{"compound": "Nb2Sn3Se10", "space_group": "C2/m", "system": "with the lattice vectors of Nb2Sn3S10", "method": "mBEEF", "density of states within about 0.4 eV of the Fermi energy [states/eV per atom]": 0.300}
{"compound": "Ir2RhTe8", "space_group": "P-1", "method": "rMS-RPBEl", "density of states within about 0.4 eV of the Fermi energy [states/eV per atom]": 0.329}
{"compound": "Li3AsSSe3", "space_group": "Cc", "method": "r²SCAN", "density of states within about 0.4 eV of the Fermi energy [states/eV per atom]": 0.383, "energy per atom referenced to the Cm-ordered phase with 50% unlike pairs [meV atom⁻¹]": 135.6}
{"compound": "ordered Hf0.5Ti1.5Ge", "space_group": "P-3m1", "method": "SCAN", "remark": "doubtful: the average over energy may be far from the value at the Fermi level itself, and can even change the other way", "density of states within about 0.4 eV of the Fermi energy [states/eV per atom]": 0.654}
{"compound": "IrMn", "space_group": "P4/mmm", "system": "+1% biaxial strain in the (001) plane", "method": "HSE06", "density of states within about 0.4 eV of the Fermi energy [states/eV per atom]": 0.794, "maximum spin magnetic moment on a single atom [μ_B]": 3.901}
{"compound": "GeIn4STe6", "space_group": "P-3m1", "system": "-2% (0001) biaxial strain", "method": "WC", "density of states within about 0.4 eV of the Fermi energy [states/eV per atom]": 0.335}
{"compound": "NiPt3Si8", "space_group": "Pm-3m", "system": "+2.4% (110) biaxial strain", "method": "SCAN+rVV10", "density of states within about 0.4 eV of the Fermi energy [states/eV per atom]": 0.286, "average in-plane stress (tensile positive) [GPa]": 5.227}
{"compound": "GdAg2In", "space_group": "Pm-3m", "method": "GGA-PBEsol", "density of states within about 0.4 eV of the Fermi energy [states/eV per atom]": 1.079, "spin polarization ratio near the Fermi energy [%]": -34.77, "shear modulus (VRH average) [GPa]": 16.25, "E_VRH [GPa]": 45.51, "highest Γ-point phonon frequency of the simulation cell [cm^-1]": 138.2, "maximum spin magnetic moment on a single atom [μ_B]": 7.244}